Simulation summary

1. TbErSe2Br2 (space group Pmm2, #25): r²SCAN+rVV10 electron effective mass 1.00 m_e
2. B20 CoSi: r²SCAN colour CIELAB (L*) 72, colour CIELAB (a*) -3, colour CIELAB (b*) 1, colour CIELAB (C*) 3
3. Cu4GeP10 (space group R3m, #160): r²SCAN+SOC r2SCAN gap with the coupling 0.24 eV
4. CsGaSnTe3 (space group Cmcm): r²SCAN+rVV10 plasma frequency 1.13 eV, rms Fermi velocity 5.78 ×10⁵ m/s, resistivity times mean free path 241 ×10⁻¹⁶ Ω m², lowest plasma frequency 0.32 eV, highest plasma frequency 1.81 eV, resistivity times mean free path along best axis 100 ×10⁻¹⁶ Ω m²
5. PtGe2 (space group Pnnm): r²SCAN plasma frequency 4.34 eV, rms Fermi velocity 6.16 ×10⁵ m/s, resistivity times mean free path 17.1 ×10⁻¹⁶ Ω m², lowest plasma frequency 3.87 eV, highest plasma frequency 5.14 eV, resistivity times mean free path along best axis 13.7 ×10⁻¹⁶ Ω m²
6. Y2NiPd (space group Pmn21, #31): r²SCAN mean Bader basin volume (Y) 16.6 Å³, mean Bader basin volume (Ni) 23.8 Å³, mean Bader basin volume (Pd) 27.9 Å³
7. Li3TiV2O6 (space group P-1, #2): r²SCAN+U nearest neighbours (Ti–O) 1.95 Å, nearest neighbours (V–O) 2.01 Å, nearest neighbours (Li–O) 2.04 Å
8. Cs2HfI5Cl (space group I4mm, #107): r²SCAN+rVV10 field gradient Vzz (Cs) 1.67 ×10²¹ V/m², field gradient's asymmetry (Cs) 0.19, quadrupole coupling size (Cs) 0.139 MHz, highest NQR line (Cs) 0.030 MHz, field gradient Vzz (Hf) -11.9 ×10²¹ V/m², field gradient's asymmetry (Hf) 0.00
9. Mg2HgZnSe4 (space group I-42m): r²SCAN+SOC valence split off energy 0.34 eV, valence spin splitting 1 meV, valence spin splitting coefficient α 0.11 eV Å, conduction spin splitting 0.00 meV
10. MnFeIr4Ga2 (space group P4/mmm, #123): r²SCAN nearest neighbours (Fe–Ir) 2.60 Å, nearest neighbours (Ir–Ga) 2.60 Å, nearest neighbours (Mn–Ir) 2.63 Å
11. Na2ZrS3 (space group C2/m, #12): r²SCAN formation energy -1.72 eV/atom
12. KBaRhO3 (space group C2/m, #12): r²SCAN magnetic moment 0.00 μB/atom